First-principles data

Crystal; Space group; Case; Functional; Ionization potential [eV]
(010)-oriented Al4CO4 surface; Cmc21, orthorhombic; O (out of CO) termination above C (out of CO) and 2 Al, from the bulk band edges; r²SCAN; 7.48
(10-14)-oriented KLuS2 surface; R-3m, rhombohedral; S termination above KLu, from the bulk band edges; r²SCAN; 4.93
(111)-oriented AlCr5Se8 surface; F-43m, cubic; a half layer of Cr termination above Al, from the bulk band edges; r²SCAN; 4.99
(11-20)-oriented Y6TeO12 surface; R-3, rhombohedral; Y termination above O, from the bulk band edges; r²SCAN; 4.59
(210)-oriented ordered Ga0.75Al0.25P surface; P-43m, cubic; a half layer of GaAl termination above 2 P, from the bulk band edges; r²SCAN; 5.49
(110)-oriented Ba3Zn6Si4TeO20 surface; C2/m, monoclinic; O termination above Zn (out of ZnO) and O, from the bulk band edges; HSE06; 7.24
(10-10)-oriented BaNiF6 surface; R-3m, rhombohedral; F (out of 3 F) termination above 2 F (out of 3 F) and BaNi, from the bulk band edges; r2SCAN+U; 9.49
(101)-oriented ordered BaZr0.75Ti0.25O3 surface; P4/mmm, tetragonal; a half layer of BaO termination above ZrO2 and BaO, from the bulk band edges; HSE06; 5.21